Q: What does optPBE-vdW give for TiNbB4 (Pmma) (2 + 2 superlattice)?
A: The density of states within about 0.4 eV of the Fermi level is 0.282 states/eV per atom.

Task: estimate the DFT-PBEsol result for hexagonal TaTiC2 (P-6m2, No. 187).
Answer: density of states within about 0.4 eV of the Fermi level 0.315 states/eV per atom

Q: What does optB86b-vdW give for orthorhombic ordered Ta0.5Nb0.5VAl (Imm2, No. 44)?
A: The density of states within about 0.4 eV of the Fermi level is 0.877 states/eV per atom.

Q: What does DFT (LDA) give for tetragonal Pt2ZnAl (P4/mmm, No. 123)?
A: The density of states within about 0.4 eV of the Fermi level is 0.251 states/eV per atom.

Task: estimate the DFT-PBEsol result for orthorhombic NbWMoMn (Imm2, No. 44).
Answer: density of states within about 0.4 eV of the Fermi level 0.583 states/eV per atom

Q: What does optB86b-vdW give for tetragonal Sc6CoNi3Zn2 (I4mm, No. 107)?
A: The density of states within about 0.4 eV of the Fermi level is 0.721 states/eV per atom.

Task: estimate the DFT-PBEsol result for monoclinic Hf2ZrTaTi8 (C2/m, No. 12).
Answer: density of states within about 0.4 eV of the Fermi level 1.157 states/eV per atom, shear modulus (Hill average) 47.78 GPa, Young's modulus (Hill average) 126.9 GPa, highest zone-centre vibration of the computed cell 263.9 cm⁻¹, energy of mixing from HfZrTi4 and HfTaTi4 in the Immm structure 3.243 meV/atom and Poisson's ratio (Hill average) 0.328

Task: estimate the r2SCAN-L result for monoclinic Ru4CuPtAl6 (C2/m, No. 12).
Answer: density of states within about 0.4 eV of the Fermi level 0.207 states/eV per atom

Q: What does DFT-PBEsol give for tetragonal Y6Co4NiPd (I4/mmm, No. 139) (-2.4% uniaxial strain along [100])?
A: The density of states within about 0.4 eV of the Fermi level is 0.626 states/eV per atom, the spin polarisation near the Fermi level is -4.60 %, the largest spin moment on one atom is 0.588 μB, the energy relative to the unstrained cell is 3.319 meV/atom and the uniaxial stress, positive in tension is -2.067 GPa.

Task: estimate the r2SCAN+D3(BJ) result for rhombohedral Nb3MoS8 (R3m, No. 160).
Answer: density of states within about 0.4 eV of the Fermi level 0.592 states/eV per atom

Task: estimate the AM05 result for ZrTi5W2Zn4 (I4/mmm).
Answer: density of states within about 0.4 eV of the Fermi level 0.895 states/eV per atom

Q: What does DFT-r2SCAN give for monoclinic MoAu5 (C2/m, No. 12)?
A: The density of states within about 0.4 eV of the Fermi level is 0.478 states/eV per atom, the spin polarisation near the Fermi level is 18.97 %, the highest zone-centre vibration of the computed cell is 184.5 cm⁻¹ and the largest spin moment on one atom is 1.262 μB.

Q: What does DFT-r2SCAN give for LiCa3Ru2Ga6 (R3m)?
A: The density of states within about 0.4 eV of the Fermi level is 0.531 states/eV per atom, the highest zone-centre vibration of the computed cell is 328.7 cm⁻¹ and the energy of mixing from Ca2RuGa3 and Li2RuGa3 in the R-3m structure is 8.959 meV/atom.

Q: What does DFT (LDA) give for ZrCo4Cu (F-43m)?
A: The density of states within about 0.4 eV of the Fermi level is 1.324 states/eV per atom, the spin polarisation near the Fermi level is -49.40 % and the largest spin moment on one atom is 0.950 μB.

Q: What does r2SCAN+rVV10 give for TiMo2Al9 (Fmmm)?
A: The density of states within about 0.4 eV of the Fermi level is 0.342 states/eV per atom.

Task: estimate the PBEsol+SOC result for tetragonal Ba3Cr2S6 (I4/mmm, No. 139).
Answer: density of states within about 0.4 eV of the Fermi level 0.353 states/eV per atom, largest spin moment on one atom 2.783 μB and largest orbital moment on one atom, in size 0.030 μB

Task: estimate the LDA (VWN) result for tetragonal Hf2Nb2In (I4/mmm, No. 139).
Answer: density of states within about 0.4 eV of the Fermi level 0.865 states/eV per atom

Q: What does DFT (LDA) give for orthorhombic La2CuOsSi6 (Amm2, No. 38)?
A: The density of states within about 0.4 eV of the Fermi level is 0.341 states/eV per atom.

Q: What does DFT (LDA) give for monoclinic Nb10GaGe (C2/m, No. 12)?
A: The density of states within about 0.4 eV of the Fermi level is 0.880 states/eV per atom.

Q: What does vdW-DF-cx give for Pd9AlIn2 (Immm) (+2.4% biaxial strain in the (001) plane)?
A: The density of states within about 0.4 eV of the Fermi level is 0.581 states/eV per atom.

Task: estimate the r2SCAN+SOC result for SrPdAuGe2 (F222).
Answer: density of states within about 0.4 eV of the Fermi level 0.425 states/eV per atom

Q: What does DFT-r2SCAN give for tetragonal W3NbSi8 (P4/mmm, No. 123)?
A: The density of states within about 0.4 eV of the Fermi level is 0.180 states/eV per atom.

Task: estimate the DFT-r2SCAN result for tetragonal BaSrCuO2Se (I4/mmm, No. 139).
Answer: density of states within about 0.4 eV of the Fermi level 0.321 states/eV per atom, highest zone-centre vibration of the computed cell 474.6 cm⁻¹ and energy of mixing from Ba2CuO2Se and Sr2CuO2Se in the P4/mmm structure 16.28 meV/atom

Task: estimate the r2SCAN+rVV10 result for orthorhombic ZrMoSe4 (Pmmn, No. 59) (on the lattice of ZrMoS4).
Answer: density of states within about 0.4 eV of the Fermi level 0.506 states/eV per atom